We ran LAK on Hf₃Co₄Al (R-3m) (remark: doubtful: it includes the strain energy of another functional's geometry) and found that its formation energy per atom is -0.42 eV per atom.

When ZrTaV4 (Cm) is calculated with PET-OMAD-S (machine-learned potential), the formation energy per atom is -0.01 eV per atom.

When Sc3CrN4 (P2/c) is calculated with DFT-PBEsol, the formation energy per atom is -1.71 eV per atom.

When SnGeSTe (Pm) is calculated with TM (remark: doubtful: it includes the strain energy of another functional's geometry), the formation energy per atom is -0.28 eV per atom.

We ran DFT-PBEsol on W₂IrPtNi₂ (P4mm) and found that its formation energy per atom is -0.05 eV per atom.

We ran DFT (LDA) on Ba₂Fe₂OSe₂F₂ (I4/mmm) (remark: doubtful: it includes the strain energy of another functional's geometry) and found that its formation energy per atom is -2.07 eV per atom.

When AuGeSb (F-43m) is calculated with MS2, the formation energy per atom is 0.02 eV per atom.

When In₂Al₅As₄P₃ (R3m) is calculated with PET-OMat-S (machine-learned potential), the formation energy per atom is -0.42 eV per atom.